First-principles data

Hf2ZrNbS8 in P3m1, -0.8% uniaxial strain parallel to [1-100] by r²SCAN+D3(BJ) → average Poisson strain 0.149 %
BaRa2Ga3Si3H3 in R3 by rMS-RPBEl → directional harmonic mean hole mass ⟨1/mh*⟩⁻¹ 0.259 m₀
In2PbZnCl6 in R-3 by HSE → calculated bandgap 3.4 eV
FeSbP in Pmn2_1 by rSCAN → average volume per atom 16 Å^3/atom
MgRhF6 in R-3 by PBEsol+DMFT → largest persistent d-electron local moment in the paramagnet 0.920 μB, maximum equal-time d-shell moment 1.342 μB
Pb3BeS4 in P4/mmm by MS-B86bl → CBM effective mass 0.50 m₀
Sn3GeS4 in R3m by GGA-PBEsol → lowest ω_opt(Γ) (< 0 if imaginary) 38.39 cm⁻¹
LiScPdGe in P-43m by PET-OMat-S (machine-learned potential) → incompressibility 84 GPa
KAlSeS in P-1, P-1 order with 71% unlike pairs by r²SCAN → average volume per atom 28 Å^3/atom
Ba3NbO5 in Immm by GGA-PBEsol → E_form -2.8 eV atom⁻¹
Rb2InBiI6 in Fm-3m by r²SCAN → E_form -1.1 eV atom⁻¹
C20H18F2N2O4 in P-1, at 0.5 GPa by r²SCAN+D3(BJ) → average volume per atom 8 Å^3/atom
Cs3RbOBr2 in Immm by r²SCAN → average volume per atom 41 Å^3/atom
NiZrGeAs in P4/nmm by GGA-PBEsol → a-axis lattice constant 3.715 Å, c 9.108 Å, crystallographic density Dx 7.859 g/cm³, avg. NN distance rNN 2.537 Å, shortest center-to-vertex distance in the Ge coordination polyhedron 2.627 Å, longest Ge bond length in the first coordination shell 2.868 Å
L10 PtMn by AM05 → magnetic moment 0.0 Bohr magnetons per atom
C6N4 in P2_1/c by DD-RSH-CAM → calculated bandgap 4.5 eV